First-principles data

r2SCAN gives Yb2HgO4 [C2/m] an Yb 5d electron count per atom (filled states) of 1.2, an occupied Yb 5d band centre relative to the VBM of -3.09 eV, an Yb 4f electron count per atom (filled states) of 13.1, an occupied Yb 4f band centre relative to the VBM of -1.34 eV, a Hg 5d electron count per atom (filled states) of 9.6 and an occupied Hg 5d band centre relative to the VBM of -6.56 eV. r2SCAN predicts that AgAu4Zn8 [Pmm2] has an Ag 4d electron count per atom (filled states) of 9.9, a barycentre of the filled part of the Ag 4d band referenced to the Fermi energy of -5.11 eV, an Au 5d electron count per atom (filled states) of 9.8, a barycentre of the filled part of the Au 5d band referenced to the Fermi energy of -5.18 eV, a Zn 3d electron count per atom (filled states) of 10 and a barycentre of the filled part of the Zn 3d band referenced to the Fermi energy of -7.86 eV. r2SCAN predicts that La2 Sn2 Sr1 [#127] has a La 5d electron count per atom (filled states) of 2.2, a barycentre of the filled part of the La 5d band referenced to the Fermi energy of -1.65 eV, a La 4f electron count per atom (filled states) of 0.1, a barycentre of the filled part of the La 4f band referenced to the Fermi energy of -0.95 eV, a Sn 5s electron count per atom (filled states) of 1.5 and a barycentre of the filled part of the Sn 5s band referenced to the Fermi energy of -6.84 eV. r2SCAN gives KH2C10O8S4 [P-1] a K 3p electron count per atom (filled states) of 6.0, a barycentre of the filled part of the K 3p band referenced to the Fermi energy of -12.54 eV, a H 1s electron count per atom (filled states) of 0.4, a barycentre of the filled part of the H 1s band referenced to the Fermi energy of -10.15 eV, a C 2p electron count per atom (filled states) of 2.1 and a barycentre of the filled part of the C 2p band referenced to the Fermi energy of -6.52 eV. r2SCAN gives Ba8 In1 Mg2 [#12] a Ba 5p electron count per atom (filled states) of 6.0, a barycentre of the filled part of the Ba 5p band referenced to the Fermi energy of -14.70 eV, an In 5s electron count per atom (filled states) of 1.7, a barycentre of the filled part of the In 5s band referenced to the Fermi energy of -5.03 eV, an In 5p electron count per atom (filled states) of 3.6 and a barycentre of the filled part of the In 5p band referenced to the Fermi energy of -0.89 eV. r2SCAN gives Er4Rh7Sb6 [Im-3m] an Er 5d electron count per atom (filled states) of 2.2, a barycentre of the filled part of the Er 5d band referenced to the Fermi energy of -3.34 eV, a Rh 4d electron count per atom (filled states) of 8.4, a barycentre of the filled part of the Rh 4d band referenced to the Fermi energy of -2.90 eV, a Sb 5s electron count per atom (filled states) of 1.5 and a barycentre of the filled part of the Sb 5s band referenced to the Fermi energy of -10.64 eV. r2SCAN+U predicts that As1 Ba1 Cr1 O6 [#149] has an As 4p electron count per atom (filled states) of 1.1, an occupied As 4p band centre relative to the VBM of -5.41 eV, an O 2p electron count per atom (filled states) of 4.9 and an occupied O 2p band centre relative to the VBM of -2.69 eV. r2SCAN+rVV10 gives C13H8BrNOS [#4] a N 2p electron count per atom (filled states) of 3.5, an occupied N 2p band centre relative to the VBM of -3.25 eV, a S 3p electron count per atom (filled states) of 2.6, an occupied S 3p band centre relative to the VBM of -5.09 eV, a Br 4p electron count per atom (filled states) of 5.0 and an occupied Br 4p band centre relative to the VBM of -2.33 eV. r2SCAN+rVV10 predicts that As2 Ca6 I3 Sb1 [#12] has a Sb 5s electron count per atom (filled states) of 1.7, an occupied Sb 5s band centre relative to the VBM of -7.77 eV, a Sb 5p electron count per atom (filled states) of 5.1, an occupied Sb 5p band centre relative to the VBM of -0.69 eV, an As 4s electron count per atom (filled states) of 1.8 and an occupied As 4s band centre relative to the VBM of -9.18 eV. r2SCAN predicts that CePdTl [P-62m] has a Tl 6s electron count per atom (filled states) of 1.3, a barycentre of the filled part of the Tl 6s band referenced to the Fermi energy of -6.77 eV, a Tl 6p electron count per atom (filled states) of 2.0 and a barycentre of the filled part of the Tl 6p band referenced to the Fermi energy of -1.98 eV. r2SCAN predicts that Gd2UO6 [Immm] has a U 5f electron count per atom (filled states) of 2.4, an occupied U 5f band centre relative to the VBM of -2.01 eV, an O 2p electron count per atom (filled states) of 4.7 and an occupied O 2p band centre relative to the VBM of -2.28 eV. r2SCAN predicts that B1 C2 Cs1 F8 [#11] has a F 2p electron count per atom (filled states) of 5.4 and an occupied F 2p band centre relative to the VBM of -4.28 eV. r2SCAN gives Mo2 P1 [#11] a Mo 4d electron count per atom (filled states) of 5.3, a barycentre of the filled part of the Mo 4d band referenced to the Fermi energy of -2.97 eV, a P 3p electron count per atom (filled states) of 3.3 and a barycentre of the filled part of the P 3p band referenced to the Fermi energy of -5.28 eV. r2SCAN gives FrAmO2(NO3)3 [R-3c] an Am 6d electron count per atom (filled states) of 1.5, an occupied Am 6d band centre relative to the VBM of -3.79 eV, an Am 5f electron count per atom (filled states) of 6.0, an occupied Am 5f band centre relative to the VBM of -1.11 eV, a N 2p electron count per atom (filled states) of 1.8 and an occupied N 2p band centre relative to the VBM of -7.26 eV. r2SCAN gives Ag3 Au1 S2 [#214] an Ag 4d electron count per atom (filled states) of 9.9, an occupied Ag 4d band centre relative to the VBM of -3.75 eV, an Au 5d electron count per atom (filled states) of 9.5, an occupied Au 5d band centre relative to the VBM of -4.00 eV, a S 3p electron count per atom (filled states) of 4.9 and an occupied S 3p band centre relative to the VBM of -3.43 eV. r2SCAN+rVV10 predicts that ordered Rb0.25K0.5Na0.25Cl [#63] has a Rb 4p electron count per atom (filled states) of 6.0, an occupied Rb 4p band centre relative to the VBM of -8.62 eV, a K 3p electron count per atom (filled states) of 6.0, an occupied K 3p band centre relative to the VBM of -10.92 eV, a Cl 3p electron count per atom (filled states) of 5.8 and an occupied Cl 3p band centre relative to the VBM of -0.67 eV.